First-principles data

- non-crystalline SiO2 with 4.1 surface OH groups per square nanometer, reaction O-[C2H6ClSi]* + MoCl5 → O-MoCl4* + [C2H6ClSi]Cl at a full inhibitor layer of dichlorodimethylsilane (bound by SiMe2Cl2 + H* → SiC2H6Cl* + HCl; 2.8 per nm²), less one molecule per cell,, 1.45 nm² periodic slab model: r2SCAN+rVV10 (remark: not checked against measurements; from a constrained structure, not a true saddle; one patch of a glass that a learned potential made; the slab has a lower form; the true top may be higher) transition-state energy (relative to the separated reactants) 0.59 eV, activation barrier (from the adsorbed state) 1.26 eV
- h-BN in P6_3/mmc, No. 194, selenium substitutional on nitrogen: DD-RSH-CAM (remark: this method missed its lab check on levels) zero phonon line (hole capture at charge 0) 4.73 eV, relaxation energy (hole capture at charge 0) 0.65 eV, mean phonon energy (hole capture at charge 0) 97 meV, lower bound on the Huang Rhys factor (hole capture at charge 0) 6.7, classical barrier to nonradiative capture (hole capture at charge 0) 6.38 eV, emission peak if radiative (hole capture at charge 0) 4.08 eV